Formula; Symmetry; Theory; Remark; MgCdTe2–MgZnTe2 mixing energy (Pmn21 endmembers as reference) [meV per atom]
ordered Mg0.5Zn0.25Cd0.25Te; Pm; PBEsol+D3(BJ); doubtful: it includes the strain energy of another functional's geometry; 3.110